{"formula": "Ca2Mg(CO3)3", "sg": "P-3c1", "case": "(10-14) surface", "xc": "DD-RSH-CAM, as a correction to r²SCAN+rVV10", "ionization energy (IE) calculated with the DD-RSH-CAM hybrid functional [eV]": 9.40, "electron affinity χ calculated with DD-RSH-CAM [eV]": -0.56}
{"formula": "monoclinic Fe3Ir8", "sg": "C2/m, No. 12", "case": "(112) face", "xc": "r2SCAN", "E_surf [J/m^2]": 2.53}
{"formula": "monoclinic Y2Si3O3N4", "sg": "P2_1, No. 4", "xc": "G₀W₀@r²SCAN, before the exciton", "theoretical G0W0 band gap without excitonic effects [eV]": 5.34}
{"formula": "hexagonal SrNi2Ge", "sg": "P6_3/mmc, No. 194", "xc": "r2SCAN", "E_surf for the lowest-energy termination of the most easily formed face [J/m^2]": 0.63, "WF of the most easily formed facet in its most stable termination [eV]": 3.22}
{"formula": "Sc2Ti2N3", "sg": "C2/m", "case": "(201) surface", "xc": "r2SCAN", "work function [eV]": 3.41}
{"formula": "Rb2TiO3", "sg": "Cmce", "xc": "r2SCAN", "electron polaron level below the CBM [eV]": 1.69, "electron self-trapping energy [eV]": 0.60, "EST (electron localised on a metal or metalloid) [eV]": 0.60}
{"formula": "hexagonal Ca3PbBr8", "sg": "P6_3mc, No. 186", "xc": "HSEsol", "net magnetization [μ_B/atom]": 0.00}
{"formula": "cubic W24Mo7Sn", "sg": "Fm-3m, No. 225", "case": "dilute Sn dopant", "xc": "r2SCAN", "remark": "with the Sn on W", "enthalpy of solution of the dopant [eV]": 1.33, "E_sol(dopant) at the solubility limit [eV]": 1.33, "volume change per dopant atom [Å³]": 3.6, "solute-vacancy binding energy [eV]": 0.75}
{"formula": "cubic ScNi", "sg": "Pm-3m, No. 221", "case": "(110) face, spin polarization neglected", "xc": "r²SCAN+rVV10", "work function [eV]": 3.67}
{"formula": "trigonal PbNi2F9", "sg": "P321, No. 150", "xc": "r2SCAN", "formation energy from the elements [eV per atom]": -2.05}
{"formula": "sulvanite Cu3VS4", "sg": "P-43m", "xc": "r2SCAN", "formation energy from the elements [eV per atom]": -0.72}
{"formula": "tetragonal BaLaSn", "sg": "I4/mmm, No. 139", "xc": "r²SCAN+rVV10", "formation energy from the elements [eV per atom]": -0.73}
{"formula": "Hf2V3Co", "sg": "R-3m", "case": "(01-12) surface, no spin", "xc": "r2SCAN", "E_surf [J/m^2]": 2.73}
{"formula": "alpha-GaPO4", "sg": "P3121", "xc": "r2SCAN", "net magnetization [μ_B/atom]": 0.00}
{"formula": "kesterite Cu2ZnSiSe4", "xc": "r²SCAN+rVV10", "formation energy from the elements [eV per atom]": -0.48}
{"formula": "Ca2Co2O5", "sg": "Pbcm", "xc": "r²SCAN+U", "absolute value of the spin polarization at EF [%]": 81}